With HSE06, we obtain for a N-on-O substitution (NO) in anatase (titanium(IV) oxide) (overall spin moment 1 μB when the defect charge is +2, 0 μB when it is +1, metastable arrangement when it is +1) (remark: one charge is never the lowest (negative U); it has rearranged away from the named sites; a lower electronic state was found; one vibration describes it poorly; the host also self-traps holes; such values missed their lab check) an emission width at 0 K (hole capture at charge +1) of 0.52 eV.
With transition-state theory on HSE06-D3(BJ)//r2SCAN+rVV10 with a ωB97M-V cluster correction, we obtain for the reaction O-SiH2(NEt2)* + NH3 → O-SiH(NH2)(NEt2)* + H2 (co-reactant's ligand exchange; following O-H* + SiH2(NEt2)2 → O-SiH2(NEt2)* + HNEt2; the grafted Si is bonded to one O of the surface) on (101)-oriented alpha-cristobalite SiO2 with a silanol number of 4.9 OH/nm2 (all single silanols) (1.63 nm² supercell) (remark: r2SCAN+rVV10 missed its lab check on barriers; a higher saddle may lie on the way) a log10 of the rate of crossing the barrier in s⁻¹ (from the gas at 1 Torr, per free site, 100 °C) of -9.9, a log10 of the rate of crossing the barrier in s⁻¹ (from the gas at 1 Torr, per free site, 200 °C) of -7.5, a log10 of the rate of crossing the barrier in s⁻¹ (from the gas at 1 Torr, per free site, 300 °C) of -5.9, a log10 of the rate of crossing the barrier in s⁻¹ (from the gas at 1 Torr, per free site, 400 °C) of -4.8, a log10 of the rate constant of crossing the barrier in s⁻¹ (from the adsorbed state, 100 °C) of -7.8 and a log10 of the rate constant of crossing the barrier in s⁻¹ (from the adsorbed state, 200 °C) of -3.7.
With one-shot HSE06 on r2SCAN+rVV10 orbitals and geometries, we obtain for an unsupported 6-cation-layer Hf0.5Zr0.5O2 (-111) slab cleaved from the monoclinic P21/c phase (Hf–Zr alternating planes, no adsorbates, 2 Nd_Hf + 1 V_O / 44 Å², dopants in the outermost cation layer) (remark: the same calculation in r2SCAN+rVV10 missed its lab check) a segregation energy from the film's middle (negative if favorable) of -1.300 eV per Nd.
Calculations on layered hexagonal AlN alloyed with Ca and Si (16.7% and 16.7% of the cation sublattice, respectively), flat layers imposed (ε_xx = ε_yy = +2% referred to the wurtzite phase's (0001) plane, one SQS realization, Al32Ca8Si8N48) with r2SCAN+rVV10 yield an effective coordination number of N of 3.3 and a mean bond length of N of 1.857 Å.
Calculations on an Au-on-Al substitution (AuAl) in corundum (aluminum(III) oxide) (charge +1, spin 1/2, about C1 symmetry, nucleus: O with 3 Al at 1.84 to 2.00 Å and 1 Au at 2.16 Å, 2.16 Å from the atom with the most spin) with DD-PBE0 on HSE06 geometries (remark: the sign means little, as η is near 1) yield a quadrupole coupling eQVzz/h of ¹⁷O of 3.07 MHz.
Calculations on Zn on Si's site near the interface of pseudomorphic Si0.75Ge0.25 on Si(001) (2.0 Å into the Si0.75Ge0.25 from interface 1, site bonded to 4 Si) with TASK (remark: one site in one model; the same calculation in HSE06 missed its lab check) yield a transition level above valence band of Si0.75Ge0.25 (-1/-2) of 0.27 eV.
Calculations on the B-Cr pair (B_Si–Cr_i) in elemental silicon (M_tot = 4 μ_B at q = +1, M_tot = 5 μ_B at q = 0) with HSE06 (remark: from an extrapolated curve; such barriers missed their lab check, and real ones can be far lower) yield a classical capture barrier from the configuration-coordinate curves (hole capture at charge 0) of 0.03 eV.
Calculations on the gas-phase dissociation Hf(CF3)(NMe2)3⁺ (rearranged) → Hf(NMe2)3⁺ + CF3 with ωB97M-V//ωB97X-D3(BJ) (remark: not checked against measurements) yield a dissociation energy at 0 K of 3.07 eV.
Calculations on heavily Bi-doped diamond (Fd-3m, doping concentration 5.5 × 10²¹ cm⁻³, 3.12% of C lattice sites) (neutral dopants on a regular lattice, r2SCAN cell of the dopant-free crystal, SOC off) with HSE06 on r2SCAN geometries (remark: not checked against measurements; the band is ill-defined, so it's taken as rigid; dopant states pin the Fermi level, so the carrier count is an estimate) yield a Fermi level above the conduction band edge of 0.164 eV.
Calculations on vacancy-mediated Na diffusion in tantalum(III) nitride (space group P-6m2, No. 187) (substitutional on the Ta site, paired with a Ta vacancy, chemical potentials limited by the elemental phases or spontaneous vacancy formation, competing compounds neglected) with r2SCAN (remark: this method missed its lab check; a structure wasn't relaxed in its final electronic state; diffusion in real samples may be far faster) yield an activation energy of diffusion with equilibrium vacancies (Ta-rich) of 6.02 eV and an activation energy of diffusion with equilibrium vacancies (N-rich) of 3.37 eV.
With r2SCAN, we obtain for an O atom (bonded to 1 In, 1 Ga and 2 Zn; 2.65 Å from the defect) at an O vacancy with one H 2.0 Å away (charge -1; as H on metal; the missing O was bonded to 1 In and 2 Ga; the metals nearest to the vacant site are Ga at 1.5 Å, In at 1.6 Å, Ga at 2.3 Å, Ga at 3.3 Å and Zn at 3.6 Å) in a-In–Ga–Zn–O with cation ratio In:Ga:Zn = 1:4:1 (remark: not checked against measurements; a learned potential made the glass; metals trap two of the electrons, and in HSE06 such forms are almost never as stable as charge +1; without the cell's charged background, about 0.2 eV higher per unit of positive charge; with the core hole its sign may differ) an initial-state O 1s binding-energy shift (relative to its element's mean in the defect-free film) of -0.20 eV and an initial-state O 1s binding-energy shift (relative to the same atom without the defect) of -0.28 eV.
With r2SCAN+rVV10, we obtain for (La, V):HfO2, antipolar orthorhombic Pbca, La/(all cations) = 6.25%, V/(all cations) = 6.25% (zero external stress, random alloy modelled by one Hf28La2V2O64 SQS) (remark: not checked against measurements) an energy relative to the polar Pca21 phase of 0.7 meV per formula unit.
Calculations on an H atom (neighbours Zn at 1.68 Å (which has 3 O), Zn at 1.74 Å (3 O); nearest O at 2.58 and 2.63 Å) at an O vacancy with one H 2.1 Å away (charge -1; as H on metal; the missing O was bonded to 1 Ga and 2 Zn; the metals nearest to the vacant site are Ga at 1.4 Å, Zn at 1.7 Å, Zn at 1.7 Å, Zn at 2.9 Å and Ga at 3.2 Å) in amorphous oxide of Ga and Zn in the atomic ratio 1:5 with HSE06 on r2SCAN geometries (remark: such values missed their lab check, which had only other elements; a learned potential made the glass; metals trap two of the electrons, and in HSE06 such forms are almost never as stable as charge +1) yield a quadrupole coupling C_Q of ²H of 0.055 MHz and a field-gradient asymmetry η of 0.45.
Calculations on a Mn-on-Si substitution (MnSi) in zincblende GeSi (space group F-43m, No. 216) with HSE06 (remark: unreliable, as a larger cell changes the relaxation energy greatly; this method missed its lab check on levels) yield a relaxation energy (electron capture at charge 0) of 0.14 eV.
Calculations on an isolated Ni adatom on Cu(100) under 1.5% biaxial compressive strain with r2SCAN+rVV10 yield a distance to the nearest Cu atom (at the easiest hop's saddle) of 2.28 Å, a height above the clean surface's outermost atom (at the easiest hop's saddle) of 1.82 Å, a Bader charge (at the easiest hop's saddle) of 0.07 e and a magnitude of its Hirshfeld spin moment (at the easiest hop's saddle) of 1.11 μB.
With r2SCAN + T-matrix and Boltzmann transport, we obtain for a Re-on-C substitution (ReC) in 4H-carborundum (4H, Re_C(k), q = +1, 2 unpaired spins, relaxed off-center, no phonon–carrier scattering, n_def = 1×10²⁰ cm⁻³) (remark: this method missed its lab check on dopants that give free carriers; the defect's scattering is probably a little low; leaves out scattering by the defect's spin or reorientation) a lattice thermal conductivity at 300 K (perpendicular to c) of 111 W/(m K) and a lattice thermal conductivity at 300 K (along c) of 102 W/(m K).
Calculations on an N atom (bonded to 2 C and Si, and to La of the surface; one of 2 alike) of intact adsorbed SiMe2(NMe2)2 on bare (0001)-oriented slab of hexagonal La2O3 (surface coverage 0.83 nm⁻²) with r2SCAN ΔSCF on r2SCAN+rVV10 geometries (remark: not checked against measurements) yield an initial-state part of the N 1s shift (relative to N bonded to 2 C and Si in gaseous SiMe2(NMe2)2) of -0.22 eV.
Calculations on the reaction Ni(dmap)2* → Ni(CH3N(CH3)CH2C(CH3)O)(dmap)* + H* on Ni/Si-terminated NiSi(111) precovered with 7.8 Ni per nm² (1.54 nm² cell, dmap: 1-dimethylamino-2-propoxide) with r2SCAN+rVV10//rev-vdW-DF2 (remark: the same calculation in rev-vdW-DF2 missed its lab check on clean surfaces' barriers; the barrier may be too high, as the path starts above the reactants' lowest state; the clean surface was searched harder than the layer; it binds differently on the clean surface) yield an energy of the transition state less that on the clean surface, both relative to the gas of 0.64 eV.
Calculations on the dissociation of adsorbed C2H6 into adsorbed C2H5 and H on Ir(100) with rev-vdW-DF2 (remark: not checked against measurements) yield a reaction energy (each species adsorbed separately) of -0.43 eV.
With PBEsol on rescaled r2SCAN geometries, we obtain for a freestanding 1.14 nm (001) film of tantalum monophosphide (space group I41md, No. 109) (8 atomic layers thick, inequivalent surfaces, Ta-terminated top covered by an ordered oxygen overlayer at 9 atoms nm⁻², T = 300 K, current ∥ the less conductive in-plane ⟨100⟩ axis) (remark: not checked against measurements) a ballistic conductance per width of 4.55 G₀/nm, a ballistic conductance per cross-sectional area of 0.311 ×10¹⁵ S/m², a ratio to the bulk's ballistic conductance per area of 6.10 and a ratio to the bulk's conductivity (at the same constant relaxation time) of 5.57.
With optB86b-vdW on r2SCAN geometries, we obtain for dissolved Bi in MoC (space group P-6m2) (rich limits set by the pure elements or spontaneous vacancies, ignoring other compounds) (remark: the same calculation in r2SCAN missed its lab check; this route is in doubt) an equilibrium activation energy of diffusion by Mo vacancies, from its most stable site (Mo-rich) of 8.35 eV and an equilibrium activation energy of diffusion by Mo vacancies, from its most stable site (C-rich) of 7.90 eV.
Calculations on an O atom (bonded to 2 In and 2 Zn; 2.87 Å from the defect) at an O vacancy holding one H (charge -1; as H on metal; the missing O was bonded to 3 In; nearest metals In at 1.9 Å, In at 2.0 Å, In at 2.7 Å, Zn at 3.0 Å and Zn at 3.1 Å) in amorphous oxide of In and Zn in the atomic ratio 2:1 with r2SCAN (remark: not checked against measurements; a learned potential made the glass; it may ionize in a larger cell; metals trap two of the electrons, and in HSE06 such forms are almost never as stable as charge +1; without the cell's charged background, about 0.2 eV higher per unit of positive charge; with the core hole its sign may differ) yield an initial-state O 1s binding-energy shift (relative to its element's mean in the defect-free film) of 0.33 eV and an initial-state O 1s binding-energy shift (relative to the same atom without the defect) of 0.19 eV.
Calculations on CH3CH2I/Mo(110) with 2.3 acac nm⁻² preadsorbed (1.75 nm² cell, acac: acetylacetonate) with RPBE//rev-vdW-DF2 (remark: the same calculation in rev-vdW-DF2 missed its lab check on clean surfaces; the layer has a lower arrangement that the search missed) yield an adsorption energy (negative if bound) of 0.35 eV.
With transition-state theory on r2SCAN+rVV10, we obtain for a single Co adatom at a type-A step edge (square microfacet) of Au(111) (remark: this method missed its lab check on barriers; only a scale, as the barrier is under 3 kT) a rate per path of hopping on the terrace (250 °C) of 1.9e+11 s⁻¹ and a rate per path of hopping on the terrace (400 °C) of 3.1e+11 s⁻¹.
With G0W0 from r2SCAN + r2SCAN relaxation energies, we obtain for a Rh-on-Ta substitution (RhTa) in orthorhombic tritantalum pentanitride (site 8f (6 × N, mean bond length 2.09 Å)) (remark: less sure for a partly filled d or f shell; a charge may not be stable; not converged with the cell's size; not checked against measurements) a transition level above valence band (+5/+4) of 0.11 eV, a transition level above valence band (+4/+3) of 0.41 eV and a transition level above valence band (+3/+2) of 0.51 eV.
Calculations on the silicon nitride wet-etch step in which H2O cleaves the Si-N bond of the model cluster SiF3-N(SiH3)2 in aqueous solution (pure water, 4 explicit water molecules added, via the associative pathway) with B3LYP-D4/C-PCM (remark: this method missed its lab check; ωB97M-V's Si-N barriers are far below those from measured etch rates) yield a Gibbs energy rise at 25 °C (between the two points that set ωB97M-V's barrier) of 29.9 kJ/mol.
Calculations on a Fe-on-Hf substitution (FeHf) in zircon-type hafnium(IV) silicate (M_tot = 5 μ_B at q = -1, M_tot = 4 μ_B at q = -2) with r2SCAN (remark: this method missed its lab check) yield a transition level above valence band (-1/-2) of 3.61 eV and a transition level below conduction band (-1/-2) of 2.38 eV.
With r2SCAN-D4/SMD//B3LYP-D4, we obtain for the breaking of the Si-O bond of SiF2-O by H3PO4 under aqueous conditions in strained SiO2 modeled as the cyclic cluster SiF2O(SiH2O) (3 additional explicit H₂O, etchant at 1 mol L⁻¹, associative reaction path) (remark: this method missed its lab check) a Gibbs energy of the reactant complex relative to the separated reactants (25 °C) of 17.3 kJ/mol, a Gibbs energy of the first intermediate relative to the separated reactants (adduct, 25 °C) of -17.6 kJ/mol, a Gibbs energy of the second transition state relative to the separated reactants (2 H transfers, 25 °C) of -20.8 kJ/mol, a Gibbs energy of the second intermediate relative to the separated reactants (adduct, 25 °C) of -38.0 kJ/mol, a Gibbs energy of the third transition state relative to the separated reactants (Si-O forms and H transfer, 25 °C) of 9.7 kJ/mol and a Gibbs energy of the third intermediate relative to the separated reactants (adduct, 25 °C) of -24.9 kJ/mol.
Calculations on an O atom (bonded to 1 In, 1 Ga and 1 Zn; 3.68 Å from the defect) at interstitial H (charge +1; as a hydroxyl; nearest metals Ga at 2.4 Å, In at 2.6 Å, Ga at 2.7 Å, Zn at 2.9 Å and Ga at 3.2 Å) in amorphous In-Ga-Zn oxide (In:Ga:Zn = 1:3:2) with r2SCAN (remark: not checked against measurements; a learned potential made the glass; without the cell's charged background, about 0.2 eV higher per unit of positive charge; with the core hole its sign may differ) yield an initial-state O 1s binding-energy shift (relative to its element's mean in the defect-free film) of -0.29 eV and an initial-state O 1s binding-energy shift (relative to the same atom without the defect) of 0.09 eV.
Calculations on a surface N atom (bonded to 3 Si, and to Hf of the adsorbate; level with the adsorbate-free surface's top heavy atom; one of 2 alike) beside intact adsorbed HfCl4 on bare β-Si3N4(10-10) (coverage 0.76 per nm²) with HSE06 ΔSCF on r2SCAN+rVV10 geometries (remark: its lab check passed, but had no case like this; partly dissociated, with a bond stretched by over 18%; at best metastable, as a reacted form is lower) yield a core-level N 1s binding energy (from the vacuum level of the adsorbate-free surface, calibrated to one measured line) of 404.63 eV and a core-level N 1s binding-energy shift (relative to the substrate's own line) of 1.04 eV.
With DD-r2SCAN, we obtain for a Fe-on-Y substitution (FeY) in bixbyite yttrium sesquioxide (Y site, CN = 6 (O), d_avg = 2.28 Å, M = 4 μB (q = -1), 3 μB (q = -2), metastable at q = -1) (remark: a lower electronic state was found; the host also self-traps holes; such values missed their lab check) a vertical emission energy if radiative (hole capture at charge -2) of 4.64 eV.
With harmonic transition-state theory on rev-vdW-DF2, we obtain for the surface reaction CH2CHCHC* → CHCHCHC* + H* over θ-CuAl2(101) (Al/Cu termination) (remark: this method missed its lab check on barriers; the surface itself rearranges) a log10 of the forward rate constant in s⁻¹ (200 °C) of 3.6, a log10 of the forward rate constant in s⁻¹ (300 °C) of 5.3 and a log10 of the forward rate constant in s⁻¹ (400 °C) of 6.6.